Calculated properties

| crystal | space group | functional | average first-shell bond length around the Ti site [Å] |
|---|---|---|---|
| KNbO6Ti2 | #12 | r2SCAN | 2.277 |
| GeNi2Si3Ti3 | #8 | r2SCAN | 2.790 |